Simulation summary

crystal, space group, theory, volume [Å³ per atom]
Sc3CoAg2, Cmmm, DFT-PBEsol, 18